orthorhombic AsPSr₂Zn (Cmc2₁) / PET-OMat-S (machine-learned potential) / compression modulus 44 GPa
γ-magnesium orthogermanate / GGA-PBEsol / isotropic aggregate V_P 8.370 km s⁻¹ / shear sound speed (polycrystalline) 4.807 km s⁻¹ / Debye temperature from elastic constants 736.2 K [experimental value: longitudinal speed of sound 8.54 km/s (spinel, polycrystal), transverse speed of sound 4.9 km/s (spinel, polycrystal)]
trigonal InSiTe₃ (P-31m) / HSE06+D3(BJ) / calculated largest spacing between adjacent energy levels near the Fermi level 0.977 eV / calculated HOMO-LUMO gap 0.977 eV
Mg2CdZn2Se5 (I-4m2), (100) surface, 4.1 Å film / r²SCAN / E_vac − E_VBM 6.02 eV
trigonal Ag₄AuIn (P3m1), (11-20) slab, film thickness 7.4 Å / HSEsol / calculated band gap 0.00 eV
BaIr2Ga9 (P6/mmm), neutral Ba-on-Ir antisite, 24-atom cell / GGA-PBEsol / near-Fermi-level density of states (DOS, window half-width ≈ 0.4 eV) 0.391 states/eV per atom
tetragonal Ag₆GaZn (P4/mmm), neutral vacancy on the Zn sublattice, 32-atom supercell, referenced to the pure elements / HSE (remark: doubtful: it includes the strain energy of another functional's geometry) / E_form 0.82 eV
orthorhombic Ga₂Sc₅Si (Fmmm), Mg-on-Sc substitution (11-fold site), 1/20 substitution / rev-vdW-DF2 / near-Fermi-level density of states (DOS, window half-width ≈ 0.4 eV) 1.060 states/eV per atom
Ga₂STe, two-dimensional crystal / HSE / E_vac − E_VBM 6.02 eV
tetragonal Al₃Ir (P4₂/mnm), (100) slab, film thickness 16.3 Å / r2SCAN+D3(BJ) / surface energy σ 2.26 J m⁻²
rhombohedral Cu₃Sr (R-3m), (11-20) slab, film thickness 4.2 Å / TASK / workfunction 3.18 eV
hexagonal La₂LuO₆Sc (P-6m2), (11-20) slab, film thickness 3.8 Å / r²SCAN / E_vac − E_VBM 5.16 eV
B5P2AsSb2 (P1) / HSE03 / atomic volume 14.2 A^3/atom
monoclinic Cd₂Cs₃Pb₂Rb (Pm) / PET-OMat-S (machine-learned potential) / shear sound speed (polycrystalline) 1.002 km s⁻¹ / Debye temperature from elastic constants 90.58 K
tetragonal AlPdZr₂ (P4/mmm), (110) slab, film thickness 4.2 Å / r²SCAN / near-Fermi-level density of states (DOS, window half-width ≈ 0.2 eV) 1.398 states/eV per atom
monoclinic AlAs₄Ga₂In (C2/m), neutral Al-on-Ga antisite defect, cell size N_atoms = 32 / GGA-PBEsol / average outward relaxation of the first-neighbor shell around the defect -0.034 Å / maximum atomic displacement in the host lattice 0.043 Å
Pd3AuBi6Sb2 (R-3), (0001) surface, 11.9 Å film / HSE / near-Fermi-level density of states (DOS, window half-width ≈ 0.2 eV) 0.492 states/eV per atom
monoclinic Al₄CoNi₄Ti (Cm), (010) slab, film thickness 4.1 Å / vdW-DF2 (remark: doubtful: it includes the strain energy of another functional's geometry) / surface energy σ 1.36 J m⁻²
orthorhombic Co₆Fe₆NiPd (Amm2) / PET-OMat-S (machine-learned potential) / G_H 55.59 GPa / Young's modulus (Voigt–Reuss–Hill average) 150.8 GPa / maximum zone-centre phonon frequency ω_max of the modelled cell 298.6 cm-1 / enthalpy of mixing ΔH_mix from the I4mm end members Fe₃Co₃Pd and Fe₃Co₃Ni 11.91 meV per atom / ν_H 0.356 / isotropic aggregate V_P 5.367 km s⁻¹
monoclinic Br₇ILi₂Y₂ (Cm) / rev-vdW-DF2 / atomic volume 30.3 A^3/atom
Sc2SnO2 (I4/mmm) / rVV10 / C33 108.2 GPa / C44 9.90 GPa / ν_H 0.329
monoclinic Cl₂Co₃O₁₀Se₄ (C2/m), Ga-on-Co substitution (site 1 of 2), 1/6 substitution / r²SCAN / energy of substitution -0.27 eV
V10Co (C2/m) / SevenNet-l3i5 (machine-learned potential) / frequency of the lowest Γ-point optical mode (negative values denote imaginary frequencies) 112.6 cm-1
monoclinic As₂Mo₃P₆W (Cm), Se-on-P substitution (site 2 of 6), 1/18 substitution / GGA-PBEsol / near-Fermi-level density of states (DOS, window half-width ≈ 0.4 eV) 0.198 states/eV per atom
rhombohedral IrNi₂Sc₄ (R-3m), neutral vacancy on the Sc sublattice (7-fold site), cell size N_atoms = 28 / r²SCAN / average outward relaxation of the first-neighbor shell around the defect 0.049 Å / maximum atomic displacement in the host lattice 0.385 Å
cubic HfMgZn₂ (Fm-3m), (110) slab, film thickness 9.1 Å / r2SCAN+SOC (remark: doubtful) / near-Fermi-level density of states (DOS, window half-width ≈ 0.2 eV) 0.556 states/eV per atom
GaAlSSe2 (Cc), (010) surface, 23.0 Å film / PBEsol+D3(BJ) / calculated band gap 2.01 eV
monoclinic S₃Se₂Y₆ (C2/m), Lu-on-Y substitution (next to 6 S), 1/18 substitution / HSE03 / near-Fermi-level density of states (DOS, window half-width ≈ 0.4 eV) 0.525 states/eV per atom
rhombohedral Hg₃Se₂Te₂Zn (R3m), (11-20) slab, film thickness 6.6 Å / HISS / electron affinity 4.00 eV
monoclinic Au₄Pd₂Ti (C2/m), (100) slab, film thickness 4.5 Å / mBEEF / workfunction 5.15 eV
Hf2Pt (Fd-3m), Sc substituting for Hf (14-fold site), 1 in 16 / SCAN+rVV10 (remark: doubtful: it includes the strain energy of another functional's geometry) / energy of substitution -0.40 eV
orthorhombic As₃Ga₄In₄Sb₅ (Pmm2), S-on-As substitution (site 3 of 3), 1/6 substitution / r²SCAN (remark: doubtful) / energy of substitution 0.03 eV